Computed values

Crystal; Case; Method; Remark; Bader charge of the reacting W atom at the transition state [e]; Bader charge of the reacting C atom at the transition state [e]; Bader charge of the reacting H atom at the transition state [e]
clean W(110); "reaction AlMe3 → C3H8Al* + H* (by C-H scission; AlMe3 = trimethylaluminium) at a full inhibitor layer of butanethiol (bound by BuSH → C4H9* + S* + ½ H2; 2.7 per nm²), 1.48 nm² cell"; r²SCAN+rVV10; the inhibitors move aside, over an unknown barrier; 0.34; -0.96; -0.17